First-principles data

formula & space group & theory & remark & top zone-centre optical mode [1/cm] \\
\hline
IrGe2 & P6/mmm & HSE06 & without LO-TO splitting & 180 \\